- RbK2Ag3P2 [R-3m]: r2SCAN + SOC valence-band spin-splitting energy 0.00 meV, linear-in-k valence-band spin-splitting parameter 0.00 eV Å, spin-splitting energy ΔE (CB) 0.00 meV, conduction-band spin-splitting coefficient α 0.00 eV Å
- C12H28Cs2MgN12O22 [P-1]: r2SCAN+rVV10 C45 0.4 GPa, C46 -5.2 GPa, C56 -1.0 GPa